GGA-PBE gives monoclinic KAlGeO4 [Cc, No. 9] a formation energy per atom of -2.25 eV per atom. r2SCAN+rVV10 predicts that tetragonal LiF·2H2O [P41212, No. 92] has a formation energy per atom of -1.56 eV per atom. r2SCAN+rVV10 predicts that triclinic Fe4Br3F5 [P1, No. 1] has a formation energy per atom of -1.68 eV per atom. r2SCAN meta-GGA gives hexagonal Hf7Ti2Se [P-6m2, No. 187] a formation energy per atom of -0.23 eV per atom. Experiment gives MnCl2 (CdCl2 type, R-3m) a formation enthalpy of -115.2 kcal/mol (298 K). PBE+U predicts that tetragonal MnCl2 [I-42d, No. 122] has a formation energy per atom of -1.62 eV per atom. rev-vdW-DF2 gives monoclinic Sc3SbI6 [Cm, No. 8] a formation energy per atom of -1.16 eV per atom. r2SCAN meta-GGA predicts that tetragonal YTiGe [I4/mmm, No. 139] has a formation energy per atom of -0.81 eV per atom. Experimentally, CaF2 (Fm-3m) has a formation enthalpy of -1219.6 kJ/mol. GGA-PBE predicts that hexagonal CaF2 [P63/mmc, No. 194] has a formation energy per atom of -3.71 eV per atom. r2SCAN+U predicts that ZrSnF6 [R-3] has a formation energy per atom of -3.37 eV per atom. r2SCAN+rVV10 predicts that tetragonal Rb2PdI5Br [I4mm, No. 107] has a formation energy per atom of -0.92 eV per atom. GGA-PBE gives Ni3Sn-type MoRh3 a formation energy per atom of -0.26 eV per atom. GGA-PBE gives tetragonal Eu2Mg [I4/mcm, No. 140] a formation energy per atom of -0.03 eV per atom. HSE06+D3 gives trigonal BaHfI6 [P312, No. 149] a formation energy per atom of -1.34 eV per atom. r2SCAN meta-GGA gives orthorhombic CsYMgTe2Se [Cmcm, No. 63] a formation energy per atom of -1.61 eV per atom. In experiments on K3CrF6 (phase not stated), the formation enthalpy is -2977 kJ/mol. r2SCAN+U+rVV10 predicts that cubic K3CrF6 [Fm-3m, No. 225] has a formation energy per atom of -3.10 eV per atom. r2SCAN+rVV10 predicts that Ca2BeSb2 [Ibam] has a formation energy per atom of -0.88 eV per atom.